Simulation summary

crystal, method, lattice parameter along the a axis [Å], lattice parameter c [Å], observed
WC-type MoC, GGA-PBEsol, 2.891, 2.806, "a = 2.9, c = 2.82 Å (γ, WC type, phase in sintered diamond-Mo composite, X-ray diffraction)"